DFT results

the reaction CO* → C* + O* on Ir(111) precovered with 7.8 CO per nm², 1.03 nm² cell by rev-vdW-DF2 (remark: not checked against measurements; the layer rearranges into a higher form than its reference, and a lower one may exist) => energy of reaction with all species adsorbed separately 1.41 eV
O vacancy in the interfacial region between Al2O3 and the In-terminated InP(001) substrate, 0.1 Å into the amorphous Al2O3 from interface 1, the upper cation-terminated (001) face of InP against Al2O3, total charge 0, reaction: the O vacancy + H2 → 2 H on its cations by r²SCAN + transition-state theory with a kT/h prefactor (remark: one path at one site in one model; not checked against measurements) => log10(k_forward [s⁻¹]), ZPE included, at 125 °C 2.8, log10(k_forward [s⁻¹]), ZPE included, at 400 °C 7.1
wurtzite AlN (P63mc), Au on Al's site, charge 0, spin 1, about C1 symmetry, nucleus: Al with 4 N at 1.86 to 1.89 Å, 3.25 Å from the atom with the most spin by PBEsol on HSE06 geometries (remark: the isotropic part lacks core polarization) => isotropic component of the aluminum-27 hyperfine interaction -6.00 MHz, axial part b of the aluminum-27 hyperfine interaction (A∥ = A_iso + 2b) 0.27 MHz
amorphous In-Zn oxide (In:Zn = 5:1), O atom (neighbours In at 2.10 Å (which has 6 O), In at 2.19 Å (6 O), In at 2.29 Å (6 O), In at 2.39 Å (6 O)), defect-free, quenched sample 6, 1 eV broadening, energy scale calibrated to ZnO's measured peak by LAK with a full core hole on r²SCAN geometries (remark: not checked against measurements; a learned potential made the glass) => σ_peak (O K-edge absorption, 1st of 5 peaks) 1.02 Mb, maximum cross-section σ_max of O K-edge absorption peak 2 of 5 0.52 Mb, O K-edge NEXAFS cross section at the 3rd of 5 maxima 0.76 Mb, peak absorption cross section σ_peak at the oxygen K edge (4th peak out of 5) 0.59 Mb, peak absorption cross section σ_peak at the oxygen K edge (5th peak out of 5) 0.36 Mb
rutile SnO2 (P42/mnm), Zn on Sn's site, charge 0, spin 1, about C2v symmetry by HSE06 (remark: a lower, rearranged state exists) => sum of O atomic spin populations 2.04 electrons, sum of Sn atomic spin populations -0.03 electrons, sum of Zn atomic spin populations -0.01 electrons
H3O⁺-assisted cleavage of the Si–N bond of Si(NH2)3-NH2 (a Si3N4 model cluster) by H3PO4 in water, 3 further explicit waters, etchant at 1 mol/L, its parts already together, associative path by ωB97M-V/SMD//B3LYP-D4 (remark: this method missed its lab check; ωB97M-V's Si-N barriers are far below those from measured etch rates) => largest free energy barrier at 25 °C measured from the reactants or any preceding minimum 58.8 kJ/mol, log10 of the per-bond transition state theory rate in s⁻¹ at 25 °C with 1 M preformed etchant complex 2.5
adsorbed Co monomer at a type-B step (triangular microfacet) on Ag(111) by r²SCAN+rVV10 => nearest-neighbour distance to Ag at the foot of the step 2.54 Å, q_Bader at the step foot 0.24 e, size of the Hirshfeld local spin moment at the step foot 2.11 Bohr magnetons
a single Cl adatom on Au(100) by transition-state theory on PBEsol with r²SCAN+rVV10's prefactor (remark: the same calculation in r2SCAN+rVV10 missed its lab check on barriers; only a scale, as the barrier is under 3 kT) => hopping rate per path in the easiest direction at 400 °C 2.3e+11 s⁻¹
beta-Ga2O3 (C2/m), Cl on O's site next to Zn on Ga's site, charge +1, spin 1/2, on the Ga site with 4 O at a mean 1.84 Å and the O site with 3 Ga at a mean 1.91 Å, about C1 symmetry, nucleus: Ga with 4 O at 1.81 to 1.89 Å, 3.26 Å from the atom with the most spin by r²SCAN on HSE06 geometries => Voronoi spin population of the atom -0.003 electrons
otherwise H-covered Ge(001)-2×1, reaction GeCl4(g) → GeCl3* + Cl* (dissociative adsorption) at the two atoms of one dimer (bare Ge and bare Ge), 2.56 nm² cell by HSE06-D3(BJ)//r²SCAN+rVV10 with a ωB97M-V cluster correction (remark: r2SCAN+rVV10 missed its lab check on barriers) => forward reaction barrier from the adsorbed state 0.32 eV, transition-state energy relative to the separated reactants -0.29 eV, Ea,rev 2.40 eV, overall energy barrier (largest rise from any state to a later one) 0.32 eV
cubic In2O3 (space group Ia-3) in which Pb replaces 1.56% of the In atoms (4.8×10²⁰ cm⁻³), periodic array of neutral dopants, site beside 6 O, at the undoped r2SCAN lattice, site symmetry 2, no spin-orbit coupling by r2SCAN (remark: not checked against measurements; another form is close in energy, and other methods may prefer it) => spectral weight retained by the unfolded band at EF 61 %, Pb contribution to the band at the Fermi level 17 %, contribution of the replaced host atom to the band at the Fermi surface before doping 0.9 %
α-quartz silica, Sc on the Si site by DD-RSH-CAM => magnitude of the Sc displacement from its lattice site for defect charge +3 2.22 Å
gas-phase dissociative electron attachment e⁻ + Hf(NMe2)3(SMe) → Hf(NMe2)2(SMe) + NMe2⁻ by PBE0-D3(BJ)//ωB97X-D3(BJ) (remark: not checked against measurements) => minimum energy thermochemically required for the reaction at 0 K 3.65 eV
OH⁻/N(CH3)4⁺ etching of the Ge-H bond of the Ge(SiH3)3-H cluster (model for SiGe) in water, 3 further explicit waters, etchant at 1 mol/L, its parts already together, a second alternative to the lowest path found, associative path by ωB97M-V/SMD//B3LYP-D4 (remark: this method missed its lab check; ωB97M-V's barriers for Ge and SiGe are far above those from measured etch rates) => largest free energy barrier at 25 °C measured from the reactants or any preceding minimum 124.0 kJ/mol
amorphous In-Ga mixed oxide with a molar In-to-Ga ratio of 2:1, O atom (bonded to 4 In at 2.16 to 2.34 Å), defect-free, quenched sample 8 by LAK on r²SCAN geometries (remark: such values missed their lab check; a learned potential made the glass) => ¹⁷O quadrupole coupling C_Q (eQV_zz/h) 1.34 MHz
single Hf adatom at a densely packed step edge of Ta(110) by r²SCAN+rVV10 (remark: this method missed its lab check on metal adatoms; the slab's magnetism may be an artefact) => adatom binding energy at the foot of the step, relative to the free atom (negative if bound) -7.054 eV
amorphous In-Ga oxide (In:Ga = 3:1), O atom (bonded to 3 In and 1 Ga; 3.10 Å from the defect) at an O vacancy (charge 0; the missing O was bonded to 2 In and 2 Ga; nearest metals Ga at 1.5 Å, Ga at 1.7 Å, In at 2.5 Å, In at 2.7 Å and In at 3.6 Å) by r2SCAN (remark: such values missed their lab check; a learned potential made the glass) => ¹⁷O quadrupole coupling C_Q (eQV_zz/h) -1.22 MHz, EFG asymmetry parameter η 0.66
an O vacancy with added H near the interface of SiO2 on Si(001), 5.3 Å into the amorphous SiO2 from interface 1 by HISS (remark: one site in one model; not checked against measurements) => ΔE_pass (molecular H2 reference, EF at Si midgap, negative if exothermic) 0.92 eV
amorphous InGaZnO4 surface model (OH coverage = 6.9 nm⁻²), band of the umbrella of CH3 bonded to C (3 modes per cell) at the reacting site before the step O-H* + O-SiH2(NHtBu)* → (O)2SiH2* + tBuNH2 (earlier: SiH2(NHtBu)2 binds at O-H and loses NHtBu as tBuNH2), 1.2 nm² cell by PBEsol (remark: not checked against measurements; one small patch, and a learned potential made the glass) => IR intensity per cell from the dynamic dipole normal to the surface 17 km/mol
InGaZnO4 (R3m) containing 3.1×10²¹ cm⁻³ of Ti_Zn defects (25% of Zn sites), crystal with Ga and Zn in separate layers, periodic array of neutral dopants, at the undoped r2SCAN lattice, site symmetry m, no spin-orbit coupling by HSE06 on r²SCAN geometries (remark: not checked against measurements; another form is close in energy, and other methods may prefer it; unreliable, as the coarse k-mesh may polarize the carriers falsely) => total magnetic moment per dopant 1.03 Bohr magnetons, magnetic moment of the titanium atom 0.88 Bohr magnetons, spin moment on the atoms adjacent to Ti -0.01 Bohr magnetons
argutite (germanium dioxide), Hg on the Ge site, net spin 0 μB at charge +2 and 1 μB at charge +1 by HSE06 => mass-weighted atomic displacement between the relaxed +2 and +1 charge states 1.10 amu^½ Å, max. atomic displacement, +2/+1 0.11 Å
the reaction COH* → OH* + C* on Al/Ru-terminated RuAl(110) by r²SCAN+rVV10//rev-vdW-DF2 (remark: not checked against measurements; the slab's lower magnetic state isn't used) => energy of reaction with all species adsorbed separately -0.54 eV
hydroxyl-terminated wurtzite ZnO(0001) with bridging OH at a surface density of 5.6 nm⁻², surface O atom (bonded to H and Zn, and to Ta of the adsorbate; donating an H bond to O; 0.4 Å above the adsorbate-free surface's top heavy atom) beside the adsorbed product of the step O-H* + Ta(NMe2)5 → O-Ta(NMe2)4* + HNMe2, coverage 0.92 per nm² by r²SCAN ΔSCF on r²SCAN+rVV10 geometries (remark: its lab check passed, but had no case like this; the slab has an unscreened polarization field; the slab's own field lowers the top's lines by roughly 0.2 eV against the substrate's; the product may have lower forms) => O 1s BE (vs. E_vac of the adsorbate-free surface, one-point calibration to experiment) 533.89 eV, O 1s relative binding energy (substrate line set to zero) 0.62 eV, O 1s CLS in the initial-state approximation, relative to the substrate peak -0.16 eV
gaseous tetrachlorooxotungsten (WOCl4), W atom (bonded to O and 4 Cl), isolated molecule by all-electron r²SCAN ΔSCF on r²SCAN+rVV10 geometries (remark: its lab check passed, but lacked some of these elements; less sure for a transition metal in a compound) => W 4f7/2 core-level shift with respect to W bound to 6 F atoms in gaseous WF6 -2.93 eV